Computed values

When an In atom (with a share of the trapped electrons; neighbours O at 2.06, 2.33, 2.33 and 2.45 Å; nearest metal Zn at 2.68 Å; 4.58 Å from the defect) at interstitial H (charge -1; as a hydroxyl; nearest metals Zn at 2.1 Å, Ga at 2.4 Å, In at 2.5 Å, Zn at 2.6 Å and Zn at 2.7 Å) in amorphous InGaZnO4 is calculated with r2SCAN meta-GGA (remark: such values missed their lab check, which had only other elements; a learned potential made the glass; metals trap two of the electrons, and in HSE06 such forms are almost never as stable as charge +1; includes a lasting rearrangement of the glass), the indium-115 quadrupolar coupling C_Q is -359 MHz and the asymmetry parameter η of the electric field gradient tensor is 0.43.